La_Al near the a-Al2O3/a-InGaZnO4 interface, within a-InGaZnO4, 0.7 Å beyond interface 2, first shell of 4 O / DFT-HSE06 (remark: one site in one model; shallow levels aren't counted; includes a wider rearrangement of the stack) / thermodynamically stable charge state for all Fermi levels in the gap of amorphous InGaZnO4: 0.00 e
C on O's site with added H near the interface of amorphous SiO2 on amorphous InGaZnO4 (model 2), 3.4 Å into the a-InGaZnO4 from interface 2 / DFT-r2SCAN (remark: one site in one model; shallow levels aren't counted; the passivant doesn't stay bonded at the defect; includes a wider rearrangement of the stack) / thermodynamically stable charge state for all Fermi levels in the gap of amorphous InGaZnO4: 7 e